amorphous HfO₂ with a surface F density of 6.7 nm⁻², tetrakis(ethylmethylamido)hafnium adsorbed, 1.19 nm² periodic slab model / r2SCAN+rVV10 (remark: crowded by its periodic images; one patch of a glass that a learned potential made; the slab has a lower form) / shortest distance from the molecule's Hf to the surface's F: 2.26 angstrom / shortest distance from the molecule's N to the surface's Hf: 2.37 angstrom / maximum Hf-N bond elongation upon adsorption: 10 % / adsorbate net charge from Bader analysis: 0.19 e
bare TiN(100), reaction Ru(tmm)(CO)3 → Ru(tmm)(CO)2* + CO* (Ru(tmm)(CO)3 = tricarbonyl(trimethylenemethane)ruthenium) at a full inhibitor layer of acetone (bound by acetone → C3H5O* + ½ H2; 3.4 per nm²), 1.78 nm² cell / r2SCAN+rVV10 (remark: not checked against measurements; from a constrained structure, not a true saddle) / transition-state energy referenced to the reactants at infinite separation: 0.91 eV / increase in TS energy caused by the inhibitor, relative to the uninhibited surface, each at its best site: 1.68 eV